Simulation summary

Calculations on a free-standing rutile (P42/mnm) TiO2(100) slab with 6 cation layers (2×2 cell of area 54 Å², 3 O on each side replaced one-for-one with NH) with one-shot HSE06 on r²SCAN+rVV10 orbitals and geometries (remark: not checked against measurements; sensitive to the arrangement of H; the k-mesh can miss a band edge) yield an ionisation energy (face with the higher vacuum level) of 6.68 eV and an ionisation energy (face with the lower vacuum level) of 6.65 eV.
With HSE06 on r²SCAN+rVV10 geometries, we obtain for a free-standing (110) film of 5 cation layers cut from zinc blende (F-43m) GaN (indexed on a 4.5 × 4.5 × 4.5 Å cell, bare) (remark: not checked against measurements; the k-mesh can miss a band edge) an ionisation energy (mean of both faces) of 6.42 eV, an electron affinity (mean of both faces) of 3.70 eV and a calculated band gap (counting any surface states) of 2.72 eV.